Computed values

## gaseous AlH2(OSiH3), name: dihydrido(siloxo)aluminium
PBE0-D3(BJ)//ωB97X-D3(BJ) results
remark: not checked against measurements
IP_vert: 10.22 eV
adiabatic ionization energy (AIE): 10.11 eV
EA (adiabatic): 0.47 eV
VDE of the anion: 1.31 eV

## gaseous AsH(OH), name: hydrido(hydroxo)arsenic
CCSD(T)//ωB97X-D3(BJ) results
remark: not checked against measurements
IP_vert: 8.36 eV
adiabatic ionization energy (AIE): 8.27 eV
vertical electron affinity (VEA): 0.65 eV
EA (adiabatic): 0.96 eV
VDE of the anion: 1.17 eV

## gaseous Mg(SH)2, name: bis(sulfanyl)magnesium
CCSD(T)//ωB97X-D3(BJ) results
remark: not checked against measurements
IP_vert: 9.71 eV
adiabatic ionization energy (AIE): 9.42 eV
vertical electron affinity (VEA): 0.36 eV
EA (adiabatic): 0.92 eV
VDE of the anion: 1.62 eV

## gaseous SnH3(vinyl), name: trihydrido(vinyl)tin
ωB97M-V//ωB97X-D3(BJ) results
remark: not checked against measurements
IP_vert: 10.12 eV
ionization energy (adiabatic, cation rearranged): 7.72 eV

## gaseous Se(SiH3), name: (silyl)selenium
ωB97M-V//ωB97X-D3(BJ) results
remark: not checked against measurements
IP_vert: 9.30 eV
adiabatic ionization energy (AIE): 9.09 eV
vertical electron affinity (VEA): 2.41 eV
EA (adiabatic): 2.59 eV
VDE of the anion: 2.76 eV

## gaseous IrOF3, name: trifluorooxoiridium
r2SCAN-D4//ωB97X-D3(BJ) results
remark: not checked against measurements
IP_vert: 11.19 eV
adiabatic ionization energy (AIE): 11.05 eV
vertical electron affinity (VEA): 2.99 eV

## gaseous WS3, name: tungsten trisulfide
CCSD(T)//ωB97X-D3(BJ) results
remark: not checked against measurements
IP_vert: 8.90 eV
adiabatic ionization energy (AIE): 8.77 eV
vertical electron affinity (VEA): 3.19 eV
EA (adiabatic): 3.60 eV

## gaseous InMe(vinyl), name: methyl(vinyl)indium
r2SCAN-D4//ωB97X-D3(BJ) results
remark: not checked against measurements
IP_vert: 6.97 eV
adiabatic ionization energy (AIE): 5.96 eV
vertical electron affinity (VEA): 0.82 eV
EA (adiabatic): 1.32 eV
VDE of the anion: 1.55 eV

## gaseous HfH4, name: hafnium tetrahydride
B2GP-PLYP-D3(BJ)//ωB97X-D3(BJ) results
remark: not checked against measurements
IP_vert: 11.01 eV
ionization energy (adiabatic, cation rearranged): 8.86 eV
vertical electron affinity (VEA): 0.17 eV
EA (adiabatic): 0.39 eV
VDE of the anion: 0.78 eV

## gaseous AlMe(SiMe3), name: methyl(trimethylsilyl)aluminium
B2GP-PLYP-D3(BJ)//ωB97X-D3(BJ) results
remark: not checked against measurements
IP_vert: 6.42 eV
adiabatic ionization energy (AIE): 5.62 eV
vertical electron affinity (VEA): 0.55 eV
EA (adiabatic): 0.98 eV
VDE of the anion: 1.32 eV

## gaseous NiOBr, name: bromooxonickel
ωB97M-V//ωB97X-D3(BJ) results
remark: not checked against measurements; spin-contaminated
IP_vert: 10.48 eV

## gaseous MoOF2, name: difluorooxomolybdenum
r2SCAN-D4//ωB97X-D3(BJ) results
remark: not checked against measurements
IP_vert: 9.79 eV
adiabatic ionization energy (AIE): 9.33 eV
vertical electron affinity (VEA): 1.42 eV
EA (adiabatic): 1.52 eV
VDE of the anion: 1.59 eV

## gaseous SnCl4(py), name: tetrachloro(pyridine)tin
B2GP-PLYP-D3(BJ)//ωB97X-D3(BJ) results
remark: not checked against measurements
IP_vert: 10.53 eV
vertical electron affinity (VEA): 0.56 eV
EA (adiabatic): 2.03 eV
VDE of the anion: 3.18 eV

## gaseous SiCl2(SMe), name: dichloro(methanethiolato)silicon
B2GP-PLYP-D3(BJ)//ωB97X-D3(BJ) results
remark: not checked against measurements
IP_vert: 8.24 eV
adiabatic ionization energy (AIE): 7.06 eV
vertical electron affinity (VEA): 1.56 eV
EA (adiabatic): 2.55 eV
VDE of the anion: 3.38 eV

## gaseous SnH3Br, name: bromotrihydridotin
ωB97M-V//ωB97X-D3(BJ) results
remark: not checked against measurements
IP_vert: 10.36 eV
adiabatic ionization energy (AIE): 9.96 eV
EA (adiabatic): 0.71 eV
VDE of the anion: 2.24 eV

## gaseous SbH2(tBu), name: (tert-butyl)dihydridoantimony
CCSD(T)//ωB97X-D3(BJ) results
remark: not checked against measurements
IP_vert: 8.72 eV
adiabatic ionization energy (AIE): 8.25 eV

## gaseous toluene
PBE0-D3(BJ)//ωB97X-D3(BJ) results
IP_vert: 8.78 eV
adiabatic ionization energy (AIE): 8.58 eV

## gaseous [LiBr]2, name: lithium bromide dimer
ωB97M-V//ωB97X-D3(BJ) results
remark: not checked against measurements
IP_vert: 9.97 eV
adiabatic ionization energy (AIE): 8.90 eV
vertical electron affinity (VEA): 0.02 eV
AEA (anion rearranges): 0.09 eV
vertical detachment energy of the rearranged anion: 1.30 eV

## gaseous Ru(CO)(N2), name: carbonyl(dinitrogen)ruthenium
r2SCAN-D4//ωB97X-D3(BJ) results
remark: not checked against measurements
IP_vert: 7.84 eV
adiabatic ionization energy (AIE): 7.80 eV
vertical electron affinity (VEA): 1.27 eV
EA (adiabatic): 1.44 eV
VDE of the anion: 1.42 eV

## gaseous Al(tBu)3, name: tris(tert-butyl)aluminium
PBE0-D3(BJ)//ωB97X-D3(BJ) results
IP_vert: 7.87 eV
adiabatic ionization energy (AIE): 7.21 eV

## gaseous WSCl, name: chlorosulfidotungsten
ωB97M-V//ωB97X-D3(BJ) results
remark: not checked against measurements
IP_vert: 8.97 eV
adiabatic ionization energy (AIE): 8.29 eV
vertical electron affinity (VEA): 2.12 eV

## gaseous GaCl2(OH), name: dichloro(hydroxo)gallium
B2GP-PLYP-D3(BJ)//ωB97X-D3(BJ) results
remark: not checked against measurements
IP_vert: 11.87 eV
adiabatic ionization energy (AIE): 11.31 eV
vertical electron affinity (VEA): 0.25 eV
EA (adiabatic): 1.47 eV
VDE of the anion: 2.84 eV

## gaseous Zn(SiH3), name: (silyl)zinc
B2GP-PLYP-D3(BJ)//ωB97X-D3(BJ) results
remark: not checked against measurements
IP_vert: 7.04 eV
adiabatic ionization energy (AIE): 6.78 eV
vertical electron affinity (VEA): 0.92 eV
EA (adiabatic): 1.21 eV
VDE of the anion: 1.49 eV

## gaseous W(CO)4(CNMe), name: tetracarbonyl(methyl isocyanide)tungsten
B2GP-PLYP-D3(BJ)//ωB97X-D3(BJ) results
remark: not checked against measurements
IP_vert: 7.59 eV
adiabatic ionization energy (AIE): 7.51 eV
vertical electron affinity (VEA): 1.33 eV
EA (adiabatic): 1.67 eV
VDE of the anion: 2.08 eV

## gaseous GeCl2(NEtMe), name: dichloro(ethylmethylamido)germanium
B2GP-PLYP-D3(BJ)//ωB97X-D3(BJ) results
remark: not checked against measurements
IP_vert: 8.28 eV
vertical electron affinity (VEA): 2.07 eV
EA (adiabatic): 2.97 eV
VDE of the anion: 3.84 eV

## gaseous AgMe, name: methylsilver
B2GP-PLYP-D3(BJ)//ωB97X-D3(BJ) results
remark: not checked against measurements
IP_vert: 8.56 eV
adiabatic ionization energy (AIE): 8.27 eV
vertical electron affinity (VEA): 0.39 eV
EA (adiabatic): 0.45 eV
VDE of the anion: 0.47 eV

## gaseous SiCl(NH3), name: amminechlorosilicon
CCSD(T)//ωB97X-D3(BJ) results
remark: not checked against measurements
IP_vert: 6.31 eV
adiabatic ionization energy (AIE): 6.15 eV
adiabatic electron affinity (optimised anion fragmented but still loosely held together): 0.64 eV
VDE of the anion (dissociated into weakly bound fragments): 1.63 eV

## gaseous InCl3(NCMe), name: (acetonitrile)trichloroindium
PBE0-D3(BJ)//ωB97X-D3(BJ) results
remark: not checked against measurements
IP_vert: 10.33 eV
adiabatic ionization energy (AIE): 9.63 eV
adiabatic electron affinity (optimised anion fragmented but still loosely held together): 2.05 eV
VDE of the anion (dissociated into weakly bound fragments): 3.95 eV

## gaseous InMe(OH), name: hydroxo(methyl)indium
r2SCAN-D4//ωB97X-D3(BJ) results
remark: not checked against measurements
IP_vert: 7.64 eV
adiabatic ionization energy (AIE): 6.76 eV
vertical electron affinity (VEA): 1.16 eV
EA (adiabatic): 1.54 eV
VDE of the anion: 1.85 eV

## gaseous Al(SiMe3)Cl, name: chloro(trimethylsilyl)aluminium
PBE0-D3(BJ)//ωB97X-D3(BJ) results
remark: not checked against measurements
IP_vert: 7.00 eV
ionization energy (adiabatic, cation rearranged): 6.10 eV
vertical electron affinity (VEA): 0.96 eV
EA (adiabatic): 1.41 eV
VDE of the anion: 1.75 eV

## gaseous BO, name: boron monoxide
ωB97M-V//ωB97X-D3(BJ) results
remark: not checked against measurements
IP_vert: 12.98 eV
adiabatic ionization energy (AIE): 12.97 eV
vertical electron affinity (VEA): 2.61 eV
VDE of the anion: 2.70 eV

## gaseous Sr(OH)2, name: dihydroxostrontium
r2SCAN-D4//ωB97X-D3(BJ) results
remark: not checked against measurements
IP_vert: 8.48 eV
adiabatic ionization energy (AIE): 8.01 eV
vertical electron affinity (VEA): 0.33 eV
EA (adiabatic): 0.45 eV
VDE of the anion: 0.52 eV